formula	system	method	remark	molecular adsorption energy (negative if bound) [eV]
Ru (0001), bare	MoCl5 adsorbed on a full inhibitor layer of pyridine (bound by pyridine → pyridine*; 2.5 per nm²), less one molecule per cell,, 1.57 nm² cell	r2SCAN+rVV10	not checked against measurements	-5.99
a-HfO2 slab with 6.7 surface OH per nm²	MoCl5 adsorbed on a full inhibitor layer of ethanol (bound by EtOH + OH* → C2H5O* + H2O; 5.9 per nm²), 1.19 nm² cell	HSE06-D3(BJ)//r2SCAN+rVV10	not checked against measurements; its electronic state is in doubt; one patch of a glass that a learned potential made	-0.77